Relaxed structures from a DFT study of these cases:
- a 2-atom Sb cluster on bare CoSi2(111), ending in a Si-Co-Si trilayer
- a single Sb adatom on bare CoSi2(111), ending in a Si-Co-Si trilayer
- a 3-atom Sb cluster on bare CoSi2(111), ending in a Si-Co-Si trilayer
- a 4-atom Sb cluster on bare CoSi2(111), ending in a Si-Co-Si trilayer
- a 5-atom Sb cluster on bare CoSi2(111), ending in a Si-Co-Si trilayer
- a 6-atom Sb cluster on bare CoSi2(111), ending in a Si-Co-Si trilayer

They can include metastable forms and reference structures, such as a clean host or a free molecule. Learned potentials proposed many of the starting structures, and made any amorphous part.

A slab (Co27Sb4Si54), relaxed in r2SCAN+rVV10 with the first 27 atoms held:
85
Lattice="11.2586 0 0 -5.6293 9.7502 0 0 0 26.1" pbc="T T F"
Si 0 0 2
Si 3.753 0 2
Si 7.506 0 2
Si -1.876 3.25 2
Si 1.876 3.25 2
Si 5.629 3.25 2
Si -3.753 6.5 2
Si 0 6.5 2
Si 3.753 6.5 2
Co 0 2.167 2.766
Co 3.753 2.167 2.766
Co 7.506 2.167 2.766
Co -1.876 5.417 2.766
Co 1.876 5.417 2.766
Co 5.629 5.417 2.766
Co -3.753 8.667 2.766
Co 0 8.667 2.766
Co 3.753 8.667 2.766
Si 1.876 1.083 3.532
Si 5.629 1.083 3.532
Si 9.382 1.083 3.532
Si 0 4.333 3.532
Si 3.753 4.333 3.532
Si 7.506 4.333 3.532
Si -1.876 7.584 3.532
Si 1.876 7.584 3.532
Si 5.629 7.584 3.532
Si 0.014 2.172 5.021
Si 3.742 2.173 5.04
Si 7.518 2.177 5.032
Si -1.876 5.416 5.024
Si 1.879 5.402 5.02
Si 5.634 5.422 5.03
Si -3.755 8.66 5.03
Si -0.003 8.651 5.033
Si 3.771 8.656 5.029
Co 0.005 4.33 5.837
Co 1.868 1.081 5.853
Co 5.632 1.082 5.854
Co 9.403 1.084 5.853
Co 3.751 4.342 5.853
Co 7.506 4.336 5.854
Co -1.878 7.582 5.854
Co 1.886 7.564 5.853
Co 5.632 7.582 5.87
Si 1.888 9.743 6.516
Si 5.624 3.262 6.647
Si -1.89 9.748 6.647
Si -1.87 3.261 6.653
Si 1.876 3.25 6.664
Si -0.006 6.489 6.653
Si 3.763 6.499 6.684
Si 7.502 6.502 6.681
Si -5.623 9.742 6.684
Si 1.877 1.077 8.139
Si 5.588 1.107 8.146
Si 9.419 1.133 8.126
Si 0.001 4.332 8.106
Si 3.758 4.336 8.139
Si 7.524 4.317 8.141
Si 1.852 7.526 8.126
Si -1.853 7.576 8.141
Si 5.614 7.592 8.169
Co 7.497 0.005 8.751
Co 0.018 0.006 9.027
Co 3.749 0.001 8.953
Co -1.829 3.286 8.993
Co 1.867 3.256 8.967
Co 5.627 3.253 8.953
Co -0.008 6.441 8.993
Co 3.756 6.481 9.027
Co 7.503 6.502 8.983
Si 7.486 2.131 9.581
Si 3.739 2.175 9.595
Si -1.926 5.445 9.593
Si 5.67 5.402 9.602
Si -3.72 8.639 9.602
Si 0.02 8.702 9.581
Si 3.676 8.711 9.588
Si 0.04 2.189 9.653
Si 1.877 5.371 9.653
Sb 10.75 0.15 11.545
Sb 9.194 2.705 11.51
Sb 0.378 6.935 11.51
Sb 3.369 6.865 11.545

A slab (Co27Sb4Si54), relaxed in r2SCAN+rVV10 with the first 27 atoms held:
85
Lattice="11.2586 0 0 -5.6293 9.7502 0 0 0 26.1" pbc="T T F"
Si 0 0 2
Si 3.753 0 2
Si 7.506 0 2
Si -1.876 3.25 2
Si 1.876 3.25 2
Si 5.629 3.25 2
Si -3.753 6.5 2
Si 0 6.5 2
Si 3.753 6.5 2
Co 0 2.167 2.766
Co 3.753 2.167 2.766
Co 7.506 2.167 2.766
Co -1.876 5.417 2.766
Co 1.876 5.417 2.766
Co 5.629 5.417 2.766
Co -3.753 8.667 2.766
Co 0 8.667 2.766
Co 3.753 8.667 2.766
Si 1.876 1.083 3.532
Si 5.629 1.083 3.532
Si 9.382 1.083 3.532
Si 0 4.333 3.532
Si 3.753 4.333 3.532
Si 7.506 4.333 3.532
Si -1.876 7.584 3.532
Si 1.876 7.584 3.532
Si 5.629 7.584 3.532
Si 0 2.165 5.021
Si 3.746 2.169 5.041
Si 7.523 2.159 5.031
Si -1.873 5.41 5.029
Si 1.879 5.419 5.028
Si 5.63 5.424 5.032
Si -3.762 8.673 5.03
Si 0.012 8.671 5.037
Si 3.758 8.672 5.018
Co 5.632 1.089 5.847
Co 0.002 4.322 5.833
Co 7.503 4.325 5.844
Co -1.872 7.594 5.835
Co 1.888 7.585 5.848
Co 1.862 1.082 5.863
Co 9.402 1.077 5.856
Co 3.755 4.341 5.86
Co 5.62 7.592 5.864
Si 3.752 0.005 6.631
Si 0.006 6.491 6.608
Si 7.5 6.498 6.635
Si 7.513 0.004 6.652
Si -1.875 3.246 6.653
Si 1.877 3.252 6.666
Si 5.625 3.252 6.652
Si 3.753 6.502 6.676
Si 5.629 9.745 6.7
Si 1.868 1.09 8.148
Si 5.644 1.079 8.143
Si 9.408 1.107 8.132
Si 0.002 4.323 8.112
Si 7.514 4.348 8.129
Si -1.867 7.559 8.112
Si 1.864 7.589 8.124
Si 5.644 7.575 8.136
Si 3.734 4.351 8.15
Co -3.727 6.504 8.935
Co -0.006 6.491 8.89
Co -1.865 9.73 8.923
Co 7.541 0.041 8.959
Co -1.873 3.247 8.967
Co 1.877 3.252 8.979
Co 5.622 3.265 8.954
Co 3.753 6.502 9.012
Co 0.004 0.004 9.074
Si 3.754 2.15 9.561
Si 0.004 2.212 9.622
Si 7.506 2.214 9.594
Si -1.841 5.396 9.586
Si 1.828 5.406 9.609
Si -0.026 8.63 9.64
Si -3.702 8.669 9.598
Si 3.739 8.682 9.555
Si 5.635 5.391 9.657
Sb 7.256 6.585 11.484
Sb 1.683 9.35 11.496
Sb 3.523 6.921 11.565
Sb 5.686 9.182 11.603

A slab (Co27Sb4Si54), relaxed in r2SCAN+rVV10 with the first 27 atoms held:
85
Lattice="11.2586 0 0 -5.6293 9.7502 0 0 0 26.1" pbc="T T F"
Si 0 0 2
Si 3.753 0 2
Si 7.506 0 2
Si -1.876 3.25 2
Si 1.876 3.25 2
Si 5.629 3.25 2
Si -3.753 6.5 2
Si 0 6.5 2
Si 3.753 6.5 2
Co 0 2.167 2.766
Co 3.753 2.167 2.766
Co 7.506 2.167 2.766
Co -1.876 5.417 2.766
Co 1.876 5.417 2.766
Co 5.629 5.417 2.766
Co -3.753 8.667 2.766
Co 0 8.667 2.766
Co 3.753 8.667 2.766
Si 1.876 1.083 3.532
Si 5.629 1.083 3.532
Si 9.382 1.083 3.532
Si 0 4.333 3.532
Si 3.753 4.333 3.532
Si 7.506 4.333 3.532
Si -1.876 7.584 3.532
Si 1.876 7.584 3.532
Si 5.629 7.584 3.532
Si 0.006 2.163 5.024
Si 3.75 2.163 5.024
Si 7.507 2.174 5.028
Si -1.882 5.411 5.028
Si 1.88 5.4 5.035
Si 5.639 5.412 5.028
Si -3.751 8.671 5.024
Si -0.013 8.672 5.035
Si 3.766 8.676 5.035
Co 1.877 1.083 5.847
Co 5.622 1.089 5.846
Co 0 4.322 5.846
Co 1.877 7.583 5.839
Co 5.64 7.588 5.846
Co 9.387 1.092 5.859
Co 3.76 4.325 5.859
Co 7.507 4.332 5.875
Co -1.885 7.581 5.858
Si 7.505 0.009 6.582
Si -0.006 6.494 6.582
Si 3.762 6.496 6.581
Si 0.008 0.001 6.654
Si 3.749 0.005 6.653
Si 1.875 3.242 6.654
Si 5.635 3.252 6.665
Si 9.378 3.252 6.665
Si 7.506 6.494 6.664
Si 1.878 1.082 8.118
Si 5.62 1.107 8.12
Si 9.421 1.093 8.14
Si -0.014 4.31 8.12
Si 3.745 4.295 8.14
Si -1.901 7.609 8.14
Si 1.879 7.582 8.122
Si 5.658 7.58 8.12
Si 7.508 4.332 8.166
Co -0.002 6.508 8.859
Co 3.749 6.491 8.858
Co 1.889 9.747 8.86
Co 3.755 0.016 8.972
Co 1.864 3.24 8.973
Co 9.379 3.225 9.012
Co 5.614 3.264 9.011
Co -3.728 6.507 9.01
Co -5.612 9.741 8.973
Si 1.87 5.413 9.492
Si 5.585 5.424 9.549
Si 0.004 8.674 9.492
Si 3.761 8.66 9.492
Si 0.027 2.133 9.619
Si 7.524 2.12 9.55
Si 3.713 2.16 9.619
Si -1.844 5.452 9.55
Si -3.735 8.704 9.619
Sb 5.87 2.445 11.51
Sb -1.293 3.856 11.51
Sb 6.693 6.694 11.509
Sb 7.511 4.331 12.918

A slab (Co27Sb4Si54), relaxed in r2SCAN+rVV10 with the first 27 atoms held:
85
Lattice="11.2586 0 0 -5.6293 9.7502 0 0 0 26.1" pbc="T T F"
Si 0 0 2
Si 3.753 0 2
Si 7.506 0 2
Si -1.876 3.25 2
Si 1.876 3.25 2
Si 5.629 3.25 2
Si -3.753 6.5 2
Si 0 6.5 2
Si 3.753 6.5 2
Co 0 2.167 2.766
Co 3.753 2.167 2.766
Co 7.506 2.167 2.766
Co -1.876 5.417 2.766
Co 1.876 5.417 2.766
Co 5.629 5.417 2.766
Co -3.753 8.667 2.766
Co 0 8.667 2.766
Co 3.753 8.667 2.766
Si 1.876 1.083 3.532
Si 5.629 1.083 3.532
Si 9.382 1.083 3.532
Si 0 4.333 3.532
Si 3.753 4.333 3.532
Si 7.506 4.333 3.532
Si -1.876 7.584 3.532
Si 1.876 7.584 3.532
Si 5.629 7.584 3.532
Si 3.751 2.142 5.032
Si -0.009 2.16 5.029
Si 7.511 2.164 5.03
Si -1.882 5.415 5.021
Si 1.871 5.414 5.038
Si 5.648 5.421 5.034
Si -3.746 8.667 5.026
Si -0.008 8.675 5.023
Si 3.753 8.682 5.031
Co -0.012 4.328 5.846
Co 3.766 4.316 5.83
Co -1.875 7.578 5.836
Co 1.874 7.599 5.847
Co 1.861 1.075 5.866
Co 5.632 1.08 5.853
Co 9.384 1.082 5.885
Co 7.515 4.332 5.853
Co 5.632 7.604 5.857
Si 1.88 3.249 6.604
Si -3.748 6.5 6.645
Si -0.003 6.498 6.626
Si 3.754 6.492 6.553
Si -1.872 9.745 6.647
Si 7.507 0.009 6.671
Si 11.252 0.007 6.694
Si 5.647 3.243 6.665
Si 9.376 3.244 6.678
Si 5.639 1.078 8.137
Si -0.02 4.331 8.116
Si 3.781 4.316 8.117
Si 7.519 4.34 8.136
Si -1.883 7.59 8.106
Si 1.845 7.592 8.121
Si 5.664 7.607 8.139
Si 1.876 1.054 8.153
Si 9.38 1.08 8.18
Co 3.765 6.497 8.812
Co 3.752 0.003 8.949
Co 1.895 3.242 8.883
Co -3.753 6.513 8.95
Co -0.009 6.492 8.93
Co 7.498 0.009 9.021
Co 5.645 3.249 8.982
Co 9.36 3.241 9.019
Co 0.002 0.019 9.091
Si 1.896 5.424 9.468
Si 0.054 2.197 9.582
Si 3.781 2.165 9.58
Si 7.47 2.179 9.622
Si 5.631 5.415 9.557
Si -1.903 5.467 9.597
Si -3.691 8.644 9.617
Si -0.063 8.645 9.581
Si 3.741 8.582 9.566
Sb -1.045 3.64 11.475
Sb 2.006 9.245 11.529
Sb 5.336 9.351 11.598
Sb 9.161 1.45 12.937

A slab (Co27Sb4Si54), relaxed in RPBE with the first 27 atoms held:
85
Lattice="11.2586 0 0 -5.6293 9.7502 0 0 0 26.1" pbc="T T F"
Si 0 0 2
Si 3.753 0 2
Si 7.506 0 2
Si -1.876 3.25 2
Si 1.876 3.25 2
Si 5.629 3.25 2
Si -3.753 6.5 2
Si 0 6.5 2
Si 3.753 6.5 2
Co 0 2.167 2.766
Co 3.753 2.167 2.766
Co 7.506 2.167 2.766
Co -1.876 5.417 2.766
Co 1.876 5.417 2.766
Co 5.629 5.417 2.766
Co -3.753 8.667 2.766
Co 0 8.667 2.766
Co 3.753 8.667 2.766
Si 1.876 1.083 3.532
Si 5.629 1.083 3.532
Si 9.382 1.083 3.532
Si 0 4.333 3.532
Si 3.753 4.333 3.532
Si 7.506 4.333 3.532
Si -1.876 7.584 3.532
Si 1.876 7.584 3.532
Si 5.629 7.584 3.532
Si 0.015 2.177 5.047
Si 1.875 5.399 5.046
Si 3.733 2.178 5.067
Si 7.517 2.178 5.069
Si -1.878 5.418 5.053
Si 5.633 5.423 5.061
Si -3.756 8.661 5.062
Si -0.004 8.652 5.069
Si 3.765 8.659 5.065
Co 1.862 1.079 5.924
Co 5.623 1.087 5.911
Co 9.411 1.091 5.929
Co -0.001 4.334 5.911
Co 3.749 4.348 5.924
Co 7.508 4.34 5.93
Co -1.881 7.578 5.93
Co 1.885 7.554 5.929
Co 5.63 7.583 5.951
Si 1.886 9.745 6.628
Si 1.876 3.25 6.774
Si -1.874 3.261 6.772
Si 5.623 3.264 6.761
Si -0.008 6.492 6.772
Si 3.762 6.5 6.806
Si 7.499 6.504 6.802
Si -5.625 9.742 6.806
Si -1.891 9.748 6.761
Si 5.583 1.11 8.237
Si -0.002 4.335 8.22
Si 1.875 1.075 8.253
Si 9.413 1.134 8.253
Si 3.759 4.339 8.253
Si 7.52 4.314 8.262
Si 1.848 7.531 8.253
Si -1.853 7.581 8.263
Si 5.605 7.597 8.3
Co 7.486 0.011 8.904
Co 3.749 0.003 9.116
Co 1.867 3.255 9.119
Co 5.624 3.252 9.116
Co 7.494 6.507 9.144
Co 0.013 0.006 9.203
Co -1.829 3.288 9.174
Co -0.009 6.44 9.174
Co 3.754 6.485 9.203
Si 7.476 2.122 9.801
Si 3.742 2.173 9.807
Si 5.669 5.393 9.819
Si -1.938 5.452 9.806
Si -3.713 8.644 9.819
Si 0.024 8.715 9.801
Si 3.652 8.725 9.815
Si 0.05 2.192 9.865
Si 1.879 5.361 9.865
Sb 9.21 2.729 11.746
Sb 0.365 6.91 11.746
Sb 10.789 0.146 11.779
Sb 3.392 6.833 11.779

A slab (Co27Sb4Si54), relaxed in RPBE with the first 27 atoms held:
85
Lattice="11.2586 0 0 -5.6293 9.7502 0 0 0 26.1" pbc="T T F"
Si 0 0 2
Si 3.753 0 2
Si 7.506 0 2
Si -1.876 3.25 2
Si 1.876 3.25 2
Si 5.629 3.25 2
Si -3.753 6.5 2
Si 0 6.5 2
Si 3.753 6.5 2
Co 0 2.167 2.766
Co 3.753 2.167 2.766
Co 7.506 2.167 2.766
Co -1.876 5.417 2.766
Co 1.876 5.417 2.766
Co 5.629 5.417 2.766
Co -3.753 8.667 2.766
Co 0 8.667 2.766
Co 3.753 8.667 2.766
Si 1.876 1.083 3.532
Si 5.629 1.083 3.532
Si 9.382 1.083 3.532
Si 0 4.333 3.532
Si 3.753 4.333 3.532
Si 7.506 4.333 3.532
Si -1.876 7.584 3.532
Si 1.876 7.584 3.532
Si 5.629 7.584 3.532
Si 0.006 2.167 5.05
Si 3.751 2.161 5.05
Si 7.506 2.174 5.065
Si -1.882 5.413 5.065
Si 1.879 5.402 5.065
Si 5.636 5.413 5.065
Si -3.756 8.671 5.05
Si -0.014 8.672 5.065
Si 3.764 8.676 5.065
Co 1.876 1.083 5.916
Co 5.622 1.092 5.925
Co 9.389 1.098 5.932
Co -0.004 4.322 5.925
Co 3.763 4.32 5.932
Co -1.893 7.582 5.932
Co 1.876 7.583 5.9
Co 5.641 7.586 5.925
Co 7.506 4.333 5.964
Si 7.506 0.005 6.71
Si -0.005 6.498 6.71
Si 3.757 6.497 6.71
Si 0.005 -0.001 6.765
Si 3.751 0.005 6.765
Si 1.873 3.246 6.765
Si 5.635 3.252 6.792
Si 9.378 3.254 6.792
Si 7.504 6.495 6.792
Si 1.877 1.083 8.222
Si -0.019 4.319 8.25
Si 1.877 7.583 8.22
Si 5.627 1.107 8.25
Si 9.418 1.088 8.256
Si 3.74 4.3 8.256
Si 7.506 4.333 8.309
Si -1.898 7.611 8.256
Si 5.652 7.574 8.25
Co 7.525 -0.001 9.036
Co -0.008 6.517 9.035
Co 3.743 6.484 9.035
Co 3.753 0.022 9.13
Co 1.857 3.239 9.13
Co -5.61 9.739 9.13
Co 9.375 3.221 9.197
Co 5.608 3.271 9.197
Co -3.724 6.508 9.197
Si 1.864 5.42 9.711
Si 0.01 8.676 9.711
Si 3.756 8.654 9.711
Si 0.032 2.12 9.827
Si 7.516 2.112 9.79
Si 3.696 2.162 9.826
Si 5.577 5.435 9.789
Si -1.834 5.453 9.789
Si -3.728 8.718 9.826
Sb 5.804 2.444 11.76
Sb -1.268 3.805 11.76
Sb 6.722 6.749 11.76
Sb 7.505 4.332 13.183

A slab (Co27Sb5Si54), relaxed in r2SCAN+rVV10 with the first 27 atoms held:
86
Lattice="11.2586 0 0 -5.6293 9.7502 0 0 0 26.1" pbc="T T F"
Si 0 0 2
Si 3.753 0 2
Si 7.506 0 2
Si -1.876 3.25 2
Si 1.876 3.25 2
Si 5.629 3.25 2
Si -3.753 6.5 2
Si 0 6.5 2
Si 3.753 6.5 2
Co 0 2.167 2.766
Co 3.753 2.167 2.766
Co 7.506 2.167 2.766
Co -1.876 5.417 2.766
Co 1.876 5.417 2.766
Co 5.629 5.417 2.766
Co -3.753 8.667 2.766
Co 0 8.667 2.766
Co 3.753 8.667 2.766
Si 1.876 1.083 3.532
Si 5.629 1.083 3.532
Si 9.382 1.083 3.532
Si 0 4.333 3.532
Si 3.753 4.333 3.532
Si 7.506 4.333 3.532
Si -1.876 7.584 3.532
Si 1.876 7.584 3.532
Si 5.629 7.584 3.532
Si 0.005 2.174 5.031
Si 3.751 2.185 5.037
Si 7.512 2.167 5.027
Si -1.867 5.399 5.037
Si 1.878 5.424 5.023
Si 5.625 5.416 5.019
Si -3.764 8.662 5.05
Si 0.02 8.666 5.046
Si 3.753 8.658 5.027
Co 5.63 1.102 5.843
Co 9.39 1.077 5.827
Co 7.486 4.334 5.839
Co 3.747 4.36 5.847
Co -1.868 7.571 5.819
Co 1.874 1.102 5.853
Co 0.027 4.331 5.86
Co 1.894 7.573 5.89
Co 5.608 7.564 5.881
Si 7.507 0.01 6.614
Si 11.253 0.004 6.595
Si -1.879 3.255 6.589
Si 5.62 3.259 6.639
Si -3.749 6.504 6.624
Si 0.001 6.496 6.647
Si -1.879 9.743 6.595
Si 1.881 3.252 6.665
Si 3.745 6.512 6.679
Si 1.889 1.072 8.127
Si 5.643 1.091 8.103
Si 9.387 1.12 8.093
Si 0.013 4.292 8.141
Si 7.502 4.333 8.1
Si 3.764 4.361 8.051
Si -1.86 7.557 8.082
Si 1.88 7.591 8.168
Si 5.626 7.573 8.16
Co 0.005 0.004 8.883
Co 7.503 0.03 8.929
Co -1.886 3.272 8.878
Co -3.718 6.505 8.939
Co -1.847 9.676 8.89
Co 5.559 3.293 9.028
Co -0.034 6.482 8.98
Co 1.969 3.277 9.059
Co 3.742 6.414 9.251
Si 3.765 1.982 9.489
Si 7.492 2.232 9.538
Si -3.759 8.665 9.534
Si 0.006 2.143 9.649
Si -1.92 5.404 9.582
Si 1.768 5.424 9.594
Si 5.761 5.464 9.568
Si -0.004 8.685 9.648
Si 3.781 8.738 9.576
Sb 3.815 4.089 11.054
Sb 9.452 2.898 11.449
Sb 7.636 0.252 11.476
Sb 0.281 6.75 11.557
Sb 3.234 7.202 11.729

A slab (Co27Sb5Si54), relaxed in r2SCAN+rVV10 with the first 27 atoms held:
86
Lattice="11.2586 0 0 -5.6293 9.7502 0 0 0 26.1" pbc="T T F"
Si 0 0 2
Si 3.753 0 2
Si 7.506 0 2
Si -1.876 3.25 2
Si 1.876 3.25 2
Si 5.629 3.25 2
Si -3.753 6.5 2
Si 0 6.5 2
Si 3.753 6.5 2
Co 0 2.167 2.766
Co 3.753 2.167 2.766
Co 7.506 2.167 2.766
Co -1.876 5.417 2.766
Co 1.876 5.417 2.766
Co 5.629 5.417 2.766
Co -3.753 8.667 2.766
Co 0 8.667 2.766
Co 3.753 8.667 2.766
Si 1.876 1.083 3.532
Si 5.629 1.083 3.532
Si 9.382 1.083 3.532
Si 0 4.333 3.532
Si 3.753 4.333 3.532
Si 7.506 4.333 3.532
Si -1.876 7.584 3.532
Si 1.876 7.584 3.532
Si 5.629 7.584 3.532
Si -0.003 2.165 5.019
Si 3.757 2.164 5.03
Si 7.509 2.161 5.02
Si -1.878 5.404 5.027
Si 1.868 5.408 5.04
Si 5.636 5.394 5.048
Si -3.74 8.672 5.039
Si 0.007 8.669 5.029
Si 3.739 8.684 5.046
Co 1.866 1.101 5.842
Co 5.635 1.084 5.833
Co -1.85 7.569 5.841
Co 5.626 7.586 5.807
Co 9.383 1.113 5.882
Co -0.02 4.317 5.85
Co 3.744 4.321 5.866
Co 7.521 4.309 5.879
Co 1.857 7.577 5.856
Si 3.749 0.006 6.572
Si 7.498 0.002 6.625
Si 5.625 3.24 6.635
Si 1.871 3.251 6.648
Si 3.751 6.509 6.59
Si 7.499 6.501 6.588
Si 5.622 9.746 6.615
Si 9.368 3.251 6.678
Si 0.001 6.49 6.656
Si 1.873 1.088 8.104
Si 5.628 1.054 8.102
Si -0.018 4.298 8.056
Si 3.769 4.281 8.14
Si -1.859 7.574 8.107
Si 1.861 7.603 8.138
Si 5.655 7.583 8.069
Si 9.4 1.1 8.157
Si 7.507 4.334 8.151
Co -1.887 9.731 8.85
Co 7.546 0.014 8.936
Co -3.759 6.535 8.871
Co 3.818 6.507 8.88
Co 5.628 9.722 8.932
Co 5.636 3.227 8.972
Co 1.81 3.275 9.046
Co 0.002 6.402 9.038
Co -1.808 3.317 9.29
Si 2.019 5.497 9.455
Si 3.778 8.644 9.54
Si -3.75 8.706 9.533
Si 0.024 2.027 9.589
Si 3.711 2.11 9.556
Si 7.507 2.145 9.565
Si 5.623 5.424 9.625
Si -1.961 5.527 9.588
Si -0.053 8.646 9.62
Sb 0.253 4.395 11.052
Sb 5.62 2.651 11.532
Sb 7.377 6.3 11.477
Sb 1.363 9.741 11.497
Sb 8.494 3.547 11.763

A slab (Co27Sb5Si54), relaxed in r2SCAN+rVV10 with the first 27 atoms held:
86
Lattice="11.2586 0 0 -5.6293 9.7502 0 0 0 26.1" pbc="T T F"
Si 0 0 2
Si 3.753 0 2
Si 7.506 0 2
Si -1.876 3.25 2
Si 1.876 3.25 2
Si 5.629 3.25 2
Si -3.753 6.5 2
Si 0 6.5 2
Si 3.753 6.5 2
Co 0 2.167 2.766
Co 3.753 2.167 2.766
Co 7.506 2.167 2.766
Co -1.876 5.417 2.766
Co 1.876 5.417 2.766
Co 5.629 5.417 2.766
Co -3.753 8.667 2.766
Co 0 8.667 2.766
Co 3.753 8.667 2.766
Si 1.876 1.083 3.532
Si 5.629 1.083 3.532
Si 9.382 1.083 3.532
Si 0 4.333 3.532
Si 3.753 4.333 3.532
Si 7.506 4.333 3.532
Si -1.876 7.584 3.532
Si 1.876 7.584 3.532
Si 5.629 7.584 3.532
Si -0.029 2.177 5.041
Si 3.781 2.178 5.04
Si 7.51 2.175 5.015
Si -1.879 5.422 5.01
Si 1.866 5.435 5.03
Si 5.648 5.413 5.017
Si -3.751 8.642 5.035
Si -0.001 8.665 5.016
Si 3.75 8.667 5.024
Co 1.885 1.091 5.807
Co 3.757 4.366 5.846
Co -1.861 7.566 5.847
Co 5.657 1.071 5.868
Co 9.353 1.075 5.895
Co 7.526 4.336 5.852
Co -0.021 4.352 5.868
Co 1.872 7.603 5.862
Co 5.61 7.563 5.857
Si 1.879 3.257 6.572
Si 5.636 3.259 6.614
Si -1.872 9.741 6.605
Si 5.631 9.74 6.613
Si 7.5 0.003 6.695
Si 9.378 3.247 6.678
Si -0.004 6.503 6.684
Si 3.746 6.508 6.689
Si 7.504 6.501 6.652
Si 1.888 1.052 8.07
Si 5.618 1.081 8.145
Si -0.027 4.346 8.141
Si 3.781 4.344 8.127
Si 7.529 4.369 8.127
Si -1.88 7.565 8.121
Si 1.86 7.614 8.071
Si 5.621 7.579 8.141
Si 9.375 1.062 8.171
Co 1.883 3.198 8.843
Co 0.047 0.002 8.889
Co 3.72 0.005 8.895
Co 5.666 3.277 8.896
Co -1.874 3.249 9.046
Co 7.503 6.502 8.97
Co 0.059 6.529 9.087
Co 3.678 6.557 9.083
Co 1.844 9.642 9.295
Si 7.49 2.182 9.513
Si 1.884 5.253 9.485
Si 3.718 2.138 9.619
Si 0.064 2.157 9.554
Si 5.634 5.439 9.619
Si -1.89 5.454 9.61
Si -3.721 8.656 9.595
Si -0.169 8.698 9.592
Si 3.884 8.73 9.688
Sb 1.861 7.374 11.067
Sb 11.129 0.173 11.502
Sb 5.266 3.156 11.471
Sb 9.535 2.796 11.592
Sb 7.213 0.929 11.787

A slab (Co27Sb5Si54), relaxed in r2SCAN+rVV10 with the first 27 atoms held:
86
Lattice="11.2586 0 0 -5.6293 9.7502 0 0 0 26.1" pbc="T T F"
Si 0 0 2
Si 3.753 0 2
Si 7.506 0 2
Si -1.876 3.25 2
Si 1.876 3.25 2
Si 5.629 3.25 2
Si -3.753 6.5 2
Si 0 6.5 2
Si 3.753 6.5 2
Co 0 2.167 2.766
Co 3.753 2.167 2.766
Co 7.506 2.167 2.766
Co -1.876 5.417 2.766
Co 1.876 5.417 2.766
Co 5.629 5.417 2.766
Co -3.753 8.667 2.766
Co 0 8.667 2.766
Co 3.753 8.667 2.766
Si 1.876 1.083 3.532
Si 5.629 1.083 3.532
Si 9.382 1.083 3.532
Si 0 4.333 3.532
Si 3.753 4.333 3.532
Si 7.506 4.333 3.532
Si -1.876 7.584 3.532
Si 1.876 7.584 3.532
Si 5.629 7.584 3.532
Si 0.007 2.163 5.021
Si 3.765 2.173 5.027
Si 7.507 2.158 5.017
Si -1.872 5.418 5.014
Si 1.879 5.41 5.031
Si 5.649 5.409 5.017
Si -3.759 8.651 5.029
Si -0.005 8.664 5.034
Si 3.761 8.669 5.034
Co 1.881 1.078 5.841
Co 7.522 4.325 5.833
Co 1.878 7.577 5.839
Co 5.626 1.089 5.86
Co 9.395 1.101 5.878
Co -0.013 4.326 5.872
Co 3.778 4.341 5.862
Co -1.887 7.575 5.867
Co 5.634 7.559 5.867
Si 1.889 3.247 6.571
Si 5.639 3.245 6.65
Si 0.004 6.506 6.648
Si -5.618 9.737 6.613
Si -1.87 9.742 6.644
Si 1.879 9.744 6.63
Si -1.875 3.248 6.657
Si 3.742 6.505 6.661
Si 7.509 6.49 6.661
Si 7.522 4.313 8.031
Si 1.925 1.038 8.122
Si 5.63 1.071 8.133
Si -0.028 4.3 8.138
Si 3.773 4.317 8.132
Si -1.891 7.581 8.14
Si 1.871 7.584 8.107
Si 5.642 7.571 8.139
Si 9.419 1.124 8.156
Co 1.902 3.227 8.833
Co -5.607 9.73 8.901
Co 1.905 9.744 8.92
Co 5.702 3.284 9.041
Co 0.006 6.52 8.968
Co 3.71 6.515 9.027
Co -1.85 9.721 8.971
Co 7.503 6.399 9.059
Co 9.29 3.308 9.203
Si 7.485 2.063 9.516
Si 3.766 2.155 9.548
Si -1.806 5.482 9.541
Si 5.531 5.463 9.489
Si 0.083 2.122 9.571
Si 1.853 5.346 9.557
Si -3.748 8.655 9.581
Si 3.797 8.713 9.586
Si 0.015 8.679 9.662
Sb 7.364 4.363 11.089
Sb 0.165 6.117 11.536
Sb 3.301 6.751 11.541
Sb 1.872 9.412 11.502
Sb -0.877 3.248 11.636
